First-principles data

bare TiO2 anatase (101) surface, surface Ti atom (bonded to 5 O, and to S of the adsorbate; 0.8 Å below the adsorbate-free surface's top heavy atom) beside intact adsorbed MeSH, adsorbate coverage of 0.86 per nm² | HSE06 ΔSCF on r²SCAN+rVV10 geometries (remark: its lab check passed, but had no case like this; its calibration, in a metal, may not carry over; less sure for a transition metal in a compound) | Ti 2p3/2 core ionization energy (relative to the vacuum level of the surface with no adsorbate, calibrated using one experimental peak): 463.52 eV
clean (100)-oriented TiN surface, surface Ti atom (bonded to 5 N, and to N of the adsorbate; level with the adsorbate-free surface's top heavy atom) beside the adsorbed product of the step SiH3(NSi2H6) → SiH3* + NSi2H6*, adsorbate coverage of 0.86 per nm² | RPBE ΔSCF on r²SCAN+rVV10 geometries (remark: its lab check passed, but had no case like this; the program warned about the relaxation's electronic state; its calibration, in a metal, may not carry over; the product may have lower forms) | Ti 2p3/2 BE (vs. E_F, one-point calibration to experiment): 454.88 eV